Computed values

With r2SCAN, we obtain for In2Ga2Al2Sb5As (P1) a hole mass (harmonic mean over directions) of 0.105 m_e, a highest zone-centre vibration of the computed cell of 324.8 cm⁻¹ and an energy of mixing from InGaAlAs3 and InGaAlSb3 in the Cc structure of 8.190 meV/atom.
With PBEsol+U+D4, we obtain for CaCu2SiTe4 (I-42m) a hole mass (harmonic mean over directions) of 0.475 m_e.
With r2SCAN, we obtain for the gadolinium copper silver oxide Gd3CuAg2O6 (C2/m) a hole mass (harmonic mean over directions) of 2.091 m_e, a shear modulus (Hill average) of 29.03 GPa, a Young's modulus (Hill average) of 80.33 GPa, a highest zone-centre vibration of the computed cell of 621.0 cm⁻¹, a largest spin moment on one atom of 6.909 μB and an energy of mixing from GdCuO2 and GdAgO2 in the R-3m structure of 12.61 meV/atom.
With r2SCAN, we obtain for SrSn4SeS4 (Imm2) (remark: doubtful) a hole mass (harmonic mean over directions) of 0.118 m_e.
With PBEsol, we obtain for MgBeZn4Se6 (P3m1) a hole mass (harmonic mean over directions) of 0.325 m_e, a shear modulus (Hill average) of 26.65 GPa, a Young's modulus (Hill average) of 70.09 GPa, an elastic constant C11 of 103.8 GPa and an elastic constant C12 of 44.20 GPa.
With PBEsol, we obtain for the cesium gallium bromide Cs4GaBr5 (I4) (remark: doubtful) a hole mass (harmonic mean over directions) of 2.419 m_e.
Calculations on the rubidium indium oxide RbInO2 (R3m) with PBEsol (remark: doubtful) yield a hole mass (harmonic mean over directions) of 1.825 m_e.
Calculations on the cesium sodium iodide CsNa2I3 (P-3m1) with rSCAN yield a hole mass (harmonic mean over directions) of 1.063 m_e.
Calculations on Ca2PbBr6 (C2/m) with LDA (remark: doubtful) yield a hole mass (harmonic mean over directions) of 1.461 m_e.
Calculations on ordered LuTa0.5Nb0.5Se4 (P2) with r2SCAN yield a hole mass (harmonic mean over directions) of 0.327 m_e and a highest zone-centre vibration of the computed cell of 277.4 cm⁻¹.
With PBEsol, we obtain for GaAlB3N5 (R3m) a hole mass (harmonic mean over directions) of 0.974 m_e, a shear modulus (Hill average) of 164.6 GPa, a Young's modulus (Hill average) of 410.5 GPa, an elastic constant C11 of 489.3 GPa and an elastic constant C12 of 165.8 GPa.
Calculations on the thallium silver indium chloride TlAg2InCl6 (R-3) with EV93 (remark: doubtful) yield a hole mass (harmonic mean over directions) of 2.787 m_e.